With HISS+SOC, we obtain for TaZr2Te6 in No. 164 a calculated energy gap of 0.00 eV.
Calculations on Nb5As2P3 in P-6m2 with HSE06 yield a calculated energy gap of 0.00 eV.